DFT-HSE06 predicts that tetragonal Ta3PdNi2 [P4/mmm, no. 123] has a wavenumber of the lowest-lying optical phonon at the Brillouin zone centre (negative if imaginary) of 74.22 cm⁻¹.
DFT-HSE06 predicts that orthorhombic Hf2TaPtSi4 [Pmm2, no. 25] (remark: doubtful: it includes the strain energy of another functional's geometry) has a heat of formation of -0.44 eV per atom.
DFT-PBEsol predicts that hexagonal VInO3 [P6_3/mmc, no. 194] has a R(589 nm) of 16.41 %, a n(589 nm) of 2.354, a k (589 nm) of 0.118, a n(193 nm) of 1.820 and a k (193 nm) of 1.270.
DFT-HSE06 gives monoclinic Pb3Sn2CdTe6 [C2/m, no. 12] (at 0.5 GPa) a theoretical energy band gap of 0.38 eV.